{"compound": "Ba6In4O10TeSe", "space_group": "I4/mmm", "method": "r2SCAN0", "remark": "doubtful: it includes the strain energy of another functional's geometry", "E_mix (ref. Ba3In2O5Se and Ba3In2O5Te, both P4/mmm) [meV atom⁻¹]": 3.232}